{"compound": "hexagonal Sb2Te", "system": "Se_Te center (3-fold site), with 8.33% selenium", "method": "HSE06+D3(BJ)", "remark": "doubtful", "N(E) within ~0.4 eV of E_F [states/eV per atom]": 0.136}